DFT results

* IrSbTe [P2$_{1}$3]: r2SCAN+rVV10 mean atomic volume 22.2 Å³ per atom
* copper mercury tin telluride (Cu2HgSnTe4) [Pna2_1]: r2SCAN+rVV10 modulus of rigidity (G) 17 GPa, Young's modulus of elasticity 42 GPa
* CaAlBO$_{4}$ [I$\bar{4}$]: r²SCAN mass per unit volume 2.89 g/cm³, energy above the lowest-energy combination of other phases 62 meV atom⁻¹, atomization energy per atom 6.39 eV atom⁻¹
* Ca$_{3}$V$_{5}$O$_{12}$ [R$\bar{3}$c]: r2SCAN+U mean atomic volume 12.0 Å³ per atom
* Ga8SbAs7 [P-42m]: r²SCAN E$_{f}$ -0.41 eV atom⁻¹
* Y$_{3}$NTe$_{3}$ [P2$_{1}$/c]: r2SCAN+rVV10 mass per unit volume 5.60 g/cm³, energy above the lowest-energy combination of other phases -3 meV atom⁻¹, atomization energy per atom 5.41 eV atom⁻¹
* Sr$_{3}$Mg$_{5}$Se$_{8}$ [R$\bar{3}$m]: r2SCAN+rVV10 mass per unit volume 4.43 g/cm³, energy above the lowest-energy combination of other phases 58 meV atom⁻¹, atomization energy per atom 4.04 eV atom⁻¹
* HgBe$_{7}$Te$_{8}$ [P3m1]: G0W0 with spin-orbit coupling calculated band gap 2.07 eV
* Ca$_{3}$MgSnTe$_{5}$ [Imm2]: r2SCAN+rVV10 E$_{f}$ -1.38 eV atom⁻¹
* Ta$_{3}$SiC$_{2}$ [P6$_{3}$/mmc]: r²SCAN bulk modulus B$_{0}$ 265 GPa
* Mg$_{2}$Cu(111) surface [Fddd]: r²SCAN surface energy σ 1.09 J m⁻²
* YCdAsSe [P$\bar{3}$]: r2SCAN+rVV10 mean atomic volume 26.1 Å³ per atom